First-principles data

When p-type transport in tetragonal Ag2BeSe4Sn (I-4) is calculated with r²SCAN with spin–orbit coupling (remark: The undoped crystal's own electrons and holes change the coefficient by 10 μV/K or more up to 10¹⁸ per cm³ at 900 K, and the second set's often at heavier doping and lower temperature too. Those values hang on the gap, and on giving electrons and holes the same relaxation time. r2SCAN usually makes a gap too narrow. HSE06 gives these bands a gap of 1.39 eV), the largest ratio of power factor to scattering time at 300 K is 19 ×10¹⁰ W/(m K² s), the largest ratio of power factor to scattering time at 600 K is 41 ×10¹⁰ W/(m K² s) and the largest ratio of power factor to scattering time at 900 K is 53 ×10¹⁰ W/(m K² s).